formula	space group	case	functional	remark	result
SrO2	Cmcm	In substituting for Sr, 1 in 12	hybrid DFT (HSE06)	-	a 5.172 Å; b-axis lattice constant 8.112 Å; c lattice constant 4.895 Å; average distance from the impurity site to the 8 nearest atoms 2.374 Å; change in average atomic volume -1.399 %
NiSi2	Fm-3m	Cd substituting for Si, 1 in 32	PET-MAD-S 1.6 (machine-learned potential)	-	energy of substitution 0.55 eV
Y3Sb2S (11-20)	No. 164	12.5 Å film	MVS	-	work function φ 3.49 eV
RuAl2	Fddd	(100) surface, 3.5 Å film	HLE16	doubtful	work function φ 4.55 eV